[B3LYP-D4/C-PCM with no outer waters] [Sn(C₂H₈NO)(OH)(H₂O)₃]2+ (solvent: water), roughly square pyramidal, singlet, ligand bound by 1 alcohol OH, protonated at amine N and coordinated alcohol O; ligand, in any protonation state: ethanolamine: bond length from Sn to the ligand's alcohol OH = 2.444 Å, bond length from Sn to hydroxide = 2.092 Å, shortest bond length from Sn to water = 2.415 Å, longest bond length from Sn to water = 2.874 Å